Calculated properties

At the GGA-PBEsol level, CsGeH3 (space group R3m) (remark: without LO-TO splitting) shows a highest-frequency Γ mode without LO–TO splitting of 1629 1/cm. At the GGA-PBEsol level, Sr2Cu2HfSe5 (space group C2/m) (remark: without LO-TO splitting) shows a highest-frequency Γ mode without LO–TO splitting of 215 1/cm. According to PET-MAD-S 1.6 (machine-learned potential), InGa5P6 (space group R3) has an isotropic shear modulus μ (Hill approximation) of 46.51 GPa, a Hill Young's modulus EH of 116.1 GPa, an elastic stiffness coefficient c11 of 144.4 GPa, an elastic stiffness coefficient c12 of 50.92 GPa, an elastic stiffness coefficient c13 of 32.39 GPa and an elastic stiffness coefficient c33 of 170.2 GPa. According to r²SCAN, Nb3W2Al (space group P4/mmm) has an out-of-plane (c-axis) ρλ product of 14.43 10⁻¹⁶ Ω m². According to SevenNet-0 (machine-learned potential), TiTaMo6 (space group Amm2) has an isotropic shear modulus μ (Hill approximation) of 35.13 GPa, a Hill Young's modulus EH of 100.1 GPa, a Poisson's ratio (Hill) of 0.424, a longitudinal wave velocity of the polycrystalline aggregate of 5.085 km s⁻¹, a shear sound speed (polycrystalline) of 1.846 km s⁻¹ and a θD from elastic constants of 246.7 K. At the MACE-MPA-0 (machine-learned potential) level, Ga2Sb2TeS3Se2 (space group P1) (on the lattice of Ga2Al2TeS3Se2) shows a lowest ω_opt(Γ) (< 0 if imaginary) of 25.24 1/cm. At the PBEsol+SOC level, Cs2KMoBrF5 (space group I4mm) shows a magnetic moment per atom of 0.30 Bohr magnetons per atom. At the PET-OMAD-S (machine-learned potential) level, ScGaAlN3 (space group Imm2) shows a lowest ω_opt(Γ) (< 0 if imaginary) of 154.9 1/cm, an orientation-averaged phonon thermal conductivity at 300 K of 7.638 W/m·K and an average lattice thermal conductivity of the isotopically pure crystal at 300 K of 7.654 W/m·K. According to MACE-MPA-0 (machine-learned potential), LaMnSbO6 (space group P312) (-3% biaxial strain in the (10-10) plane) (remark: without LO-TO splitting) has a highest-frequency Γ mode without LO–TO splitting of 684 1/cm. At the r²SCAN level, TiNi2 (space group Fd-3m) (+0.8% uniaxial strain along [001]) shows a lowest ω_opt(Γ) (< 0 if imaginary) of -31.51 1/cm. According to PET-OMAD-S (machine-learned potential), YScInN3 (space group P3m1) has an average volume per atom of 12.6 A^3/atom. According to rVV10, SrO4 (space group P2/m) has a lowest ω_opt(Γ) (< 0 if imaginary) of -33.51 1/cm.